First-principles data

the Bethe-Salpeter equation (on r²SCAN's bands) predicts that Na$_{32}$PdO$_{15}$ in Im-3m, cubic (gap: G0W0) has a binding energy of the lowest singlet exciton by the Bethe-Salpeter equation of 0.890 eV, a total oscillator strength of the first bright exciton of 1.06 per nm³, a best-polarised oscillator strength of the first bright exciton of 1.1 per nm³ and a height of the lowest singlet exciton above the lowest triplet of 660.1 meV.

the Bethe-Salpeter equation (on r²SCAN's bands) predicts that Ba2AuBO3 in P-3m1 has a binding energy of the lowest singlet exciton by the Bethe-Salpeter equation of 0.854 eV, a height of the first bright exciton above the lowest singlet of 228 meV, a separation of the lowest singlet from the first that isn't dark of 228 meV, a total oscillator strength of the first bright exciton of 2.02 per nm³, a best-polarised oscillator strength of the first bright exciton of 3.0 per nm³ and a height of the lowest singlet exciton above the lowest triplet of 360.2 meV.

the Bethe-Salpeter equation (on r²SCAN's bands) gives K$_{3}$HTe in Pm-3m, cubic a binding energy of the lowest singlet exciton by the Bethe-Salpeter equation of 0.768 eV, a height of the first bright exciton above the lowest singlet of 0.000 meV, a total oscillator strength of the first bright exciton of 10.94 per nm³ and a height of the lowest singlet exciton above the lowest triplet of 325.7 meV.

the Bethe-Salpeter equation (on r²SCAN's bands) gives LiSr2ReO6 in I4/m (gap: HSE06) a binding energy of the lowest singlet exciton by the Bethe-Salpeter equation of 1.134 eV, a height of the first bright exciton above the lowest singlet of 523 meV, a total oscillator strength of the first bright exciton of 0.33 per nm³, a best-polarised oscillator strength of the first bright exciton of 1.0 per nm³ and a height of the lowest singlet exciton above the lowest triplet of 475.0 meV.